First-principles data

r2SCAN+DMFT at 600 K with a fixed double counting run on MgMnTe4 (P21/c) finished: mean persistent Mn moment (DMFT) = 4.48 Bohr magnetons